Relaxed structures from a DFT study of Be on Al's site next to Zn on Al's site in AlN (P63mc)

They can include metastable forms, forms that only their symmetry keeps from distorting, and reference structures, such as a clean host or a free molecule. Many lattices were held, and may come from another functional. Learned potentials proposed many of the starting structures, and made any amorphous part.

A supercell with the defect (78 Al, 1 Be, 80 N and 1 Zn atoms, charge +1, net moment 3 μB), relaxed in HSE06:
160
Lattice="-12.4285 0 0 6.2142 -5.3817 9.9579 -1.5536 13.4542 0" pbc="T T T"
Al -12.416 1.763 0.005
Al -9.334 1.759 0.002
Al -6.219 1.792 0.001
Al -3.115 1.804 0.004
Al -10.873 4.473 0.004
Al -7.773 4.477 0.001
Al -4.662 4.486 -0.001
Al -1.549 4.476 0.001
Al -12.422 7.162 0.004
Al -9.326 7.18 0.001
Al -6.217 7.177 0.002
Al -10.896 9.892 0.002
Al -4.658 9.869 0
Al -9.356 12.563 0
Al -6.226 12.562 -0.001
Al -3.122 12.594 0
N -7.764 -0.897 1.898
N -4.659 -0.896 1.896
N -1.552 -0.895 1.894
N -9.319 1.795 1.901
N -6.215 1.789 1.9
N -3.105 1.793 1.903
N -0.001 1.798 1.903
N -10.874 4.483 1.905
N -7.765 4.482 1.904
N -4.658 4.481 1.898
N -1.553 4.485 1.901
N -9.322 7.175 1.905
N -6.215 7.176 1.909
N -3.104 7.175 1.897
N 0 7.176 1.904
N -10.874 9.865 1.899
N -7.769 9.871 1.896
N -4.657 9.869 1.898
N -1.552 9.867 1.894
N -10.874 -0.895 2.15
Al -7.766 0.897 2.493
Al -4.659 0.898 2.489
Al -1.552 0.905 2.496
Al -10.874 0.958 2.509
Al -9.318 3.59 2.486
Al -6.208 3.582 2.481
Al -3.104 3.587 2.49
Al -0.003 3.594 2.491
Al -10.876 6.277 2.487
Al -7.772 6.275 2.479
Al -4.655 6.273 2.474
Al -1.553 6.277 2.488
Al -9.318 8.97 2.479
Al -6.216 8.977 2.474
Al -3.113 8.962 2.485
Al 0.007 8.967 2.493
Al -10.823 11.634 2.505
Al -1.602 11.633 2.515
Al -7.762 11.664 2.486
Al -4.669 11.66 2.487
N -9.319 -1.791 4.4
N -6.213 -1.789 4.387
N -3.104 -1.793 4.386
N -0.007 -1.797 4.404
N -7.766 0.898 4.392
N -4.655 0.894 4.388
N -1.551 0.895 4.393
N 1.553 0.904 4.404
N -9.321 3.585 4.39
N -6.202 3.58 4.381
N -3.102 3.586 4.391
N 0.002 3.59 4.394
N -7.776 6.275 4.399
N -4.657 6.273 4.378
N -1.555 6.279 4.391
N 1.55 6.28 4.392
N -9.324 8.983 4.38
N -6.217 8.979 4.377
N -3.108 8.968 4.387
N -0.003 8.971 4.391
Al -6.211 7.179 4.898
Al -7.761 -0.892 4.986
Al -4.659 -0.897 4.979
Al -1.561 -0.893 4.991
Al 1.552 -0.894 4.984
Al -9.314 1.793 4.987
Al -6.207 1.786 4.977
Al -3.106 1.792 4.981
Al -0.005 1.799 4.989
Al -7.755 4.464 4.955
Al -4.655 4.478 4.973
Al -1.552 4.484 4.98
Al 1.556 4.484 4.979
Al -9.333 7.195 4.952
Al -3.109 7.173 4.97
Al -0.005 7.176 4.976
Al -7.771 9.875 4.972
Al -4.662 9.868 4.972
Al -1.557 9.859 4.988
Al 1.549 9.868 4.983
N -6.096 7.245 6.82
N -6.221 -3.58 6.877
N -3.111 -3.591 6.876
N -0.009 -3.59 6.883
N 3.09 -3.568 6.879
N -7.769 -0.899 6.883
N -4.657 -0.907 6.88
N -1.557 -0.899 6.887
N 1.545 -0.894 6.881
N -6.2 1.767 6.877
N -3.103 1.789 6.883
N -0.002 1.796 6.887
N 3.106 1.782 6.886
N -7.739 4.373 6.859
N -4.654 4.473 6.878
N -1.552 4.485 6.883
N 1.562 4.489 6.884
N -3.115 7.174 6.876
N -0.014 7.181 6.879
N -9.403 7.257 6.858
Zn -7.861 6.219 7.348
Al -6.215 -1.786 7.474
Al -3.107 -1.793 7.478
Al -0.003 -1.795 7.474
Al 3.099 -1.781 7.472
Al -7.762 0.892 7.472
Al -4.651 0.883 7.472
Al -1.553 0.896 7.477
Al 1.548 0.895 7.474
Al -6.185 3.546 7.473
Al -3.099 3.578 7.472
Al 0.001 3.589 7.472
Al 3.099 3.567 7.477
Al -4.629 6.236 7.497
Al -1.558 6.272 7.475
Al 1.529 6.277 7.478
Al -6.228 9.021 7.495
Al -3.112 8.97 7.476
Al -0.006 8.978 7.473
Al 3.088 9.017 7.477
N -4.664 -4.563 9.384
N -1.556 -4.486 9.368
N 1.552 -4.483 9.37
N 4.653 -4.47 9.369
N -6.207 -1.814 9.374
N -3.112 -1.816 9.375
N -0.002 -1.794 9.372
N 3.106 -1.789 9.37
N -4.656 0.887 9.373
N -1.557 0.897 9.377
N 1.553 0.902 9.374
N 4.666 0.892 9.371
N -6.205 3.573 9.368
N -3.12 3.601 9.373
N 0 3.594 9.373
N 3.117 3.597 9.372
N -4.729 6.316 9.383
N -1.572 6.285 9.369
N 1.56 6.285 9.37
N -7.691 6.325 9.51
Be -6.161 7.207 9.549
Al 3.113 1.79 9.956
Al -1.56 4.49 9.955
Al 4.686 4.456 9.956

A supercell with the defect (78 Al, 1 Be, 80 N and 1 Zn atoms, charge +1, net moment 1 μB), relaxed in HSE06:
160
Lattice="-12.4285 0 0 6.2142 -5.3817 9.9579 -1.5536 13.4542 0" pbc="T T T"
Al -12.414 1.764 0.004
Al -9.333 1.761 0
Al -6.218 1.793 0
Al -3.114 1.805 0.004
Al -10.873 4.474 0.003
Al -7.772 4.478 0
Al -1.548 4.476 0.001
Al -12.421 7.162 0.003
Al -9.325 7.181 0
Al -6.216 7.177 0.002
Al -1.526 9.838 0.003
Al -10.895 9.893 0
Al -4.656 9.87 0.001
Al -3.12 12.597 0.007
N -7.765 -0.897 1.897
N -4.66 -0.896 1.896
N -1.557 -0.895 1.9
N -9.32 1.794 1.9
N -6.215 1.789 1.899
N -3.106 1.794 1.902
N -0.002 1.798 1.902
N -10.874 4.483 1.904
N -7.765 4.482 1.903
N -4.658 4.481 1.897
N -1.553 4.485 1.901
N -9.322 7.175 1.904
N -6.215 7.176 1.908
N -3.104 7.174 1.897
N 0.001 7.176 1.904
N -10.875 9.864 1.898
N -7.769 9.871 1.895
N -4.658 9.869 1.898
N -1.554 9.863 1.898
N -10.883 -0.9 2.131
Al -7.766 0.898 2.491
Al -4.66 0.898 2.489
Al -1.554 0.906 2.497
Al -10.876 0.957 2.503
Al -9.318 3.589 2.485
Al -6.208 3.582 2.481
Al -3.105 3.588 2.49
Al -0.002 3.595 2.491
Al -10.875 6.277 2.487
Al -7.771 6.274 2.479
Al -4.656 6.273 2.474
Al -1.552 6.277 2.488
Al -9.318 8.97 2.479
Al -6.217 8.977 2.474
Al -3.115 8.961 2.487
Al 0.006 8.966 2.493
Al -10.825 11.633 2.498
Al -1.608 11.631 2.512
Al -7.764 11.664 2.485
Al -4.672 11.66 2.488
N -9.322 -1.79 4.394
N -6.214 -1.789 4.386
N -3.106 -1.793 4.387
N -0.008 -1.797 4.402
N -7.766 0.898 4.391
N -4.655 0.894 4.388
N -1.551 0.896 4.393
N 1.552 0.901 4.399
N -9.321 3.584 4.389
N -6.202 3.581 4.381
N -3.102 3.587 4.391
N 0.003 3.589 4.393
N -7.775 6.274 4.399
N -4.656 6.273 4.378
N -1.554 6.279 4.391
N 1.552 6.28 4.392
N -9.323 8.983 4.38
N -6.218 8.979 4.376
N -3.109 8.968 4.387
N -0.002 8.971 4.391
Al -6.211 7.18 4.898
Al -7.763 -0.892 4.983
Al -4.66 -0.897 4.979
Al -1.562 -0.893 4.99
Al 1.55 -0.895 4.984
Al -9.315 1.793 4.985
Al -6.207 1.786 4.977
Al -3.107 1.793 4.981
Al -0.005 1.798 4.987
Al -7.755 4.463 4.956
Al -4.655 4.478 4.973
Al -1.552 4.484 4.98
Al 1.557 4.484 4.979
Al -9.331 7.195 4.952
Al -3.108 7.173 4.97
Al -0.004 7.176 4.976
Al -7.77 9.875 4.972
Al -4.662 9.868 4.972
Al -1.557 9.859 4.987
Al 1.548 9.869 4.981
N -6.097 7.247 6.82
N -6.22 -3.579 6.877
N -3.109 -3.59 6.876
N -0.007 -3.59 6.882
N 3.092 -3.568 6.877
N -7.769 -0.899 6.881
N -4.657 -0.906 6.879
N -1.556 -0.899 6.886
N 1.545 -0.894 6.88
N -6.2 1.767 6.877
N -3.103 1.789 6.882
N 0 1.796 6.885
N 3.105 1.782 6.884
N -7.739 4.373 6.86
N -4.653 4.474 6.879
N -1.55 4.485 6.882
N 1.564 4.489 6.884
N -3.115 7.175 6.875
N -0.01 7.181 6.88
N -9.397 7.256 6.86
Zn -7.852 6.218 7.346
Al -6.215 -1.785 7.473
Al -3.107 -1.792 7.477
Al -0.003 -1.795 7.473
Al 3.1 -1.78 7.471
Al -7.762 0.892 7.47
Al -4.65 0.883 7.471
Al -1.552 0.896 7.475
Al 1.548 0.895 7.474
Al -6.185 3.547 7.473
Al -3.098 3.579 7.472
Al 0.003 3.589 7.471
Al 3.101 3.567 7.476
Al -4.628 6.238 7.498
Al -1.556 6.273 7.474
Al 1.533 6.276 7.48
Al -6.226 9.022 7.495
Al -3.111 8.97 7.474
Al -0.004 8.978 7.472
Al 3.09 9.018 7.478
N -4.66 -4.558 9.382
N -1.554 -4.485 9.367
N 1.553 -4.482 9.369
N 4.654 -4.47 9.369
N -6.207 -1.813 9.373
N -3.111 -1.814 9.374
N -0.001 -1.793 9.371
N 3.106 -1.788 9.369
N -4.655 0.888 9.373
N -1.556 0.898 9.376
N 1.554 0.903 9.374
N 4.666 0.893 9.37
N -6.205 3.574 9.368
N -3.119 3.601 9.372
N 0.002 3.594 9.373
N 3.12 3.599 9.371
N -4.725 6.317 9.382
N -1.57 6.285 9.368
N 1.564 6.286 9.371
N -7.678 6.334 9.537
Be -6.155 7.212 9.566
Al 1.553 -0.895 9.957
Al 3.113 1.791 9.956
Al -1.559 4.49 9.954
Al -3.14 7.182 9.956
Al -0.009 7.181 9.957
